First-principles data

r²SCAN run on B3-type Zn0.67Mg0.33O with Ca at 8.33% cation-site occupancy, relaxed lattice parameters and positions (zero stress), one Zn28Mg16Ca4O48 SQS, no configurational averaging (remark: the same calculation in HSE06 missed its lab check) finished: calculated band gap (counting any defect levels) = 2.17 eV
LAK on r2SCAN geometries run on amorphous Ga-Zn-O with Ga:Zn = 2:1, O atom (bonded to 3 Ga; 3.88 Å from the defect) at interstitial H (charge +1; as a hydroxyl; nearest metals Zn at 2.4 Å, Ga at 2.5 Å, Ga at 2.8 Å, Ga at 2.8 Å and Ga at 2.9 Å) (remark: such values missed their lab check; a learned potential made the glass; includes a lasting rearrangement of the glass) finished: quadrupole coupling C_Q of ¹⁷O = 4.11 MHz
r2SCAN+rVV10 run on interstitial hydrogen near the interface between amorphous SiO2 and monolayer MoS2, 0.4 Å into the monolayer MoS2 from interface 1, bonded to 1 O at charge +1, bonded to 1 S at charge -1, Fermi level at the VBM of monolayer MoS2, against H2 molecules (remark: one site in one model; not checked against measurements) finished: formation energy (charge 0) = 1.51 eV, formation energy (charge -1) = 3.12 eV
HSE run on interstitial O atom in the vicinity of the a-HfO2/a-In2O3 interface, 1.7 Å into the amorphous HfO2 from interface 2, bonded to 2 In + 1 O at charge +2, bonded to 2 Hf + 1 In at charge -2, Fermi level at the VBM of amorphous In2O3, against O2 molecules (remark: one site in one model; not converged with the cell's size; its depth differs with its charge; not checked against measurements) finished: formation energy (charge +2) = -2.21 eV
r²SCAN run on GaN(0001) covered with ¾ Cl per top-layer Ga, one impact of a neutral 15 eV Ar atom, normal incidence, aimed 0.1 Å from the highest atom (Cl), path passing 0.13 Å from Cl 2.1 Å above the top and 0.40 Å from Ga at the top, slab at 0 K, at peak force on the projectile (remark: not checked against measurements; one trajectory, not a mean) finished: potential energy (relative to the slab at rest and the projectile far away) = 8.45 eV
r2SCAN+rVV10//rev-vdW-DF2 run on reaction HfCpCl3(g) + (CH3)3CNH2(g) → HfN(s) + CH3C(CH2)CH3(g) + 5/2 C2H2(g) + 3 HCl(g) (remark: this method missed its lab check, putting depositions too far uphill) finished: electronic reaction energy = 9.30 eV, reaction free energy with each gas at 1 bar (200 °C) = 5.47 eV, reaction free energy with each gas at 1 bar (300 °C) = 4.81 eV, reaction free energy with each gas at 1 bar (400 °C) = 4.13 eV
r2SCAN+rVV10 run on amorphous Si3N4 with 4.3 NH2/nm² and 4.3 NH/nm², band of the antisymmetric Hf-Cl stretch of Cl bonded to Hf (mixed with the Hf-N stretch of NH2 bonded to Hf and Si; one mode per cell) at the reacting site after the step N-H* + HfCl4 → N-HfCl3* + HCl, simulation cell of 1.2 nm² (remark: one small patch, and a learned potential made the glass; the product may have lower forms; less sure, as it couples to atoms that were held) finished: share of the named motion in the band = 54 %
r2SCAN on r2SCAN+rVV10 geometries run on isolated (11-20)-oriented La2O3 film with 9 cation layers, taken from the hexagonal P-3m1 structure, hkl relative to a 3.9 Å × 3.9 Å × 6.1 Å cell, unpassivated (remark: not checked against measurements) finished: surface energy (mean of both faces) = 1.13 J/m2, energy relative to the bulk hexagonal (P-3m1) phase = 323.0 meV per cation, magnitude of the difference between its faces' vacuum levels = 0.00 eV
r²SCAN run on wurtzite-structure GaN containing 16.7 at.% calcium and 16.7 at.% silicon relative to total cations, (0001) epitaxial film, +2% biaxial strain, alloy modeled by one Ga32Ca8Si8N48 SQS, polarization reversal of 48 formula units along the lowest path found without constraints (remark: not checked against measurements) finished: switching barrier = 75.7 meV per formula unit
PBEsol on rescaled r2SCAN geometries run on Ti (P63/mmc), free-standing 1.16 nm thick (0001) film, 5 atomic layers (remark: functionals differ widely on its moments) finished: largest atomic magnetic moment = 0.00 μB
harmonic transition-state theory on rev-vdW-DF2 run on N abstraction from N2O* forming NO* and N* on Rh(111) functionalized with 1.9 acac per nm², 1.57 nm² cell, acac: acetylacetonate (remark: this method missed its lab check on clean surfaces' barriers) finished: log10 of the forward rate constant in s⁻¹ (200 °C) = 10.1, log10 of the forward rate constant in s⁻¹ (300 °C) = 10.5, log10 of the forward rate constant in s⁻¹ (400 °C) = 10.8, log10 of the backward rate constant in s⁻¹ (300 °C, per site at unit coverages) = -6.1, log10 of the reaction probability per collision from the gas (300 °C, if the layer doesn't block it) = -0.5
RPBE at r2SCAN's lattice run on monoclinic zirconia, N-La pair (N_{O}–La_{Zr}), charge 0, at a 4-fold site of O, C1 symmetry, local vibrational mode: the only one, mainly a stretch of O-N (remark: its lab check passed, but had no case like this; may lie within the host's longitudinal optical band) finished: harmonic wavenumber = 809 cm-1
RPBE on r2SCAN geometries run on hafnium carbide (HfC) (Fm-3m), Ru interstitial (Ru_{i}) (remark: not checked against measurements) finished: solution energy (against bulk Ru) = 8.34 eV
r2SCAN + T-matrix and Boltzmann transport run on wurtzite zinc oxide, Pb at the Zn position (Pb_{Zn}), charge state 0, 1×10²⁰ defects per cm³ (remark: this method missed its lab check) finished: mean phonon-defect scattering rate from the force-constant change alone (1.5 THz) = 23 ns⁻¹, mean phonon-defect scattering rate from the force-constant change alone (2 THz) = 140 ns⁻¹, mean phonon-defect scattering rate from the force-constant change alone (3 THz) = 50 ns⁻¹, mean phonon-defect scattering rate from the force-constant change alone (4 THz) = 41 ns⁻¹
GGA-PBEsol run on polar orthorhombic (Pca21) Hf0.75Zr0.25O2 with Ti on 3.12% of the cation sites, relaxed lattice parameters and positions (zero stress), one Hf23Zr8TiO64 SQS, no configurational averaging (remark: not checked against measurements) finished: mean optical permittivity = 5.31
r2SCAN+rVV10 run on polar orthorhombic (Pca21) Hf0.5Zr0.5O2 with Ba on 6.25% of the cation sites and Nb on 12.5% of the cation sites, stress-free, one quasi-random Hf13Zr13Nb4Ba2O64 cell (remark: not checked against measurements) finished: mean optical permittivity = 5.10
ωB97M-V/C-PCM//B3LYP-D4 run on aqueous cleavage of the Si-N bond of the silicon oxynitride cluster model Si(OSiH3)2(NH2)-NHSiH3 by F⁻ with NH4⁺, associative route in 1 M pre-associated etchant with 3 extra explicit solvent waters (remark: this method missed its lab check) finished: Gibbs energy of the product complex relative to the separated reactants (25 °C) = -29.5 kJ/mol
PBE0-D3(BJ)//ωB97X-D3(BJ) run on gas-phase reaction Al(CH3CH(CH3)O)(CH3)F + HF → Al(CH3CH(CH3)O)F2 + CH4 finished: reaction enthalpy at 298 K = -159.8 kJ/mol
rev-vdW-DF2//r2SCAN+rVV10 run on Si(100)-(2×1), with one H on each dimer atom, etch step H(g) → H (on the site's neighbour Si), with none of the surface's bonds parted, though Si-Si is stretched to 2.9 Å (the first reaction of H• near the C-Si back bond of (*Si)2(*SiH)CH; C in place of the reacting Si atom), 1.18 nm² cell (remark: not checked against measurements) finished: reaction energy (from the separated reactants to the product) = -1.21 eV
RPBE//rev-vdW-DF2 run on reaction Ru(dmbd)(CO)3* → Ru(CH3C(CH2)C(CH2)CH2)(CO)3* + H* on Ru(10-15) precovered with 1.2 dmbd per nm², 1.69 nm² cell, dmbd: 2,3-dimethylbutadiene (remark: the clean surface was searched harder than the layer; it binds differently on the clean surface) finished: energy of the transition state less that on the clean surface, both relative to the gas = 1.48 eV
RPBE on r2SCAN geometries run on unterminated amorphous Al2O3, one impact of a neutral 15 eV Ar atom, θ = 0°, impact point 0.1 Å from the topmost atom, O, trajectory 0.10 Å from top-level O and 1.49 Å from Al lying 0.5 Å beneath the top, T = 0 K, at the instant of maximum force on the projectile (remark: not checked against measurements; one trajectory, not a mean; a learned potential made the glass) finished: potential energy (relative to the slab at rest and the projectile far away) = 5.79 eV
HSE06-D3(BJ) on r2SCAN+rVV10 geometries run on SnSSe (S-Sn-Se from the bottom) on ZrS2 bilayer with both layers on AbC sites, bottom-up stacking notation, uppercase anions, strained into a commensurate 1×1 cell (remark: not checked against measurements) finished: electrostatic potential step (vacuum above minus below) = 280.8 mV
transition-state theory on ωB97M-V//r2SCAN+rVV10 run on Si(001)-(2×1) with all other surface sites capped by H, reaction Ge2H5* → GeH* + GeH4(g) (elimination from an adsorbed fragment; the group's GeH3 leaves with one of its own H atoms) at the two atoms of one dimer (Ge-Ge2H5 and Ge-H), surface supercell of 2.36 nm² (remark: not checked against measurements; the products lie above the transition state) finished: log10 of the rate constant of crossing the barrier in s⁻¹ (from the start of the path, 400 °C) = 1.3, log10 of the rate constant of crossing the barrier in s⁻¹ (from the start of the path, 600 °C) = 4.0, log10 of the rate constant of crossing the barrier in s⁻¹ (from the start of the path, 800 °C) = 5.7, log10 of the rate constant of crossing the barrier in s⁻¹ (from the start of the path, 1000 °C) = 6.9
LAK with a full core hole on r2SCAN geometries run on amorphous Ga-Zn-O with Ga:Zn = 5:1, O atom (of a hydroxyl; neighbours Ga at 1.89 Å (which has 4 O), Ga at 1.89 Å (4 O); H at 0.973 Å; 0.97 Å from the defect) at interstitial H (charge +1; as a hydroxyl; nearest metals Ga at 2.4 Å, Ga at 2.4 Å, Ga at 2.8 Å, Ga at 3.0 Å and Ga at 3.1 Å) (remark: such values missed their lab check; a learned potential made the glass) finished: shift of the onset of the O K-edge absorption (relative to the same atom without the defect) = 2.46 eV, shift of the centroid of the O K-edge absorption (relative to the same atom without the defect) = 0.73 eV
r2SCAN ΔSCF on r2SCAN+rVV10 geometries run on O/TiN(111) (1 ML in bulk-continuation N sites, 1/3 of the O present as OH), Si atom (in Cl5Si2; bonded to 3 Cl and Si) of the adsorbed product of the step O-H* + Si2Cl6 → O-Si(SiCl3)Cl2* + HCl (SiCl3 = trichlorosilyl), surface coverage 1.08 nm⁻² (remark: not checked against measurements; an idealized termination; the product may have lower forms) finished: core-level Si 2p3/2 binding-energy shift (relative to Si bonded to 3 Cl and Si in gaseous Si2Cl6, after adding the adsorbate-free surface's work function) = -2.49 eV, initial-state part of the Si 2p3/2 shift (relative to Si bonded to 3 Cl and Si in gaseous Si2Cl6, after adding the adsorbate-free surface's work function) = -0.79 eV, final-state (screening) part of the Si 2p3/2 shift (relative to Si bonded to 3 Cl and Si in gaseous Si2Cl6, after adding the adsorbate-free surface's work function) = -1.70 eV
rev-vdW-DF2 with HSE06 band edges run on Ga3AlP4 (P-43m), Mo interstitial (Mo_{i}), ordered compound, μi set to the pure elements (remark: a lower state may be missing; not checked against measurements) finished: formation energy with Fermi level in mid gap = 3.42 eV, most stable charge with Fermi level in mid gap = 0.00 e
r2SCAN on r2SCAN+rVV10 geometries run on pristine Cu(100), Cl atom (in Cl2HSi; bonded to Si, and to Cu of the surface) of reacted SiHCl3 (split into Cl2HSi (on Cu) and Cl (on Cu)), surface coverage 0.99 nm⁻² (remark: other products may be lower) finished: Bader charge of Cl (ground state) = -0.70 e, Bader charge of Cl (with the core hole, counting its charge) = -0.08 e, adsorbate's gain of Bader electrons with the core hole (which overstates the charge transfer) = 0.62
r²SCAN run on molybdenum monocarbide (MoC) (P-6m2), Ir diffusion by exchange with a vacancy, substitutional on the C site, paired with V_C finished: Bader charge of Ir (in the lowest state) = -0.69 e, magnetic moment of Ir (in the lowest state) = 0 μB, relaxation volume (in the lowest state) = 12.2 Å³, shortest Ir-C distance (in the lowest state) = 2.37 Å, shortest Ir-Mo distance (in the lowest state) = 2.39 Å
r²SCAN run on Si-site P-doped Si3Ge (P-4m2, P/(P+Si) = 1.04%, N_P = 3.8×10²⁰ cm⁻³), ordered alloy, periodic charge-neutral dopants, site bordering 4 Si, lattice of the undoped alloy from r2SCAN, site point group -42m, no spin-orbit coupling (remark: not checked against measurements; another form is close in energy, and other methods may prefer it; the sampled k-points may miss some valleys) finished: Fermi level above the conduction band edge (undoped host with as many electrons in jellium) = 0.298 eV
rev-vdW-DF2 run on overlayer of CH on Al-terminated NiAl(100), A = 1.0 nm² (remark: not checked against measurements; lies above a mixture of thinner and denser layers in rev-vdW-DF2) finished: mean formation energy per adsorbate (6.0 per nm², against CH4(g) and H2(g)) = 1.11 eV
RPBE//r2SCAN+rVV10 run on α-cristobalite SiO2(101) with 4.9 Si-CH3 per nm², etch step (*O)3Si(CH3) + HF(g) + HF(g) → (*O)2SiF(CH3) + *OH + HF(g) (HF breaking the Si-O back bond, with a second HF as the proton's relay), 1.63 nm² cell (remark: r2SCAN+rVV10 missed its lab check on barriers; a higher saddle may lie on the way; the saddle covers only a later part of the step; the saddle covers only part of the step) finished: reverse barrier (from the adsorbed products) = 0.00 eV
HSE run on near-interfacial V_O defect with one N atom added, a-HfO2 on a-InGa3Zn2O8, 1.4 Å into the a-InGa3Zn2O8 from interface 1 (remark: one site in one model; the glass itself may hold the carrier; includes a wider rearrangement of the stack; this method missed its lab check) finished: transition level above valence band of amorphous InGa3Zn2O8 (+1/-1) = 2.72 eV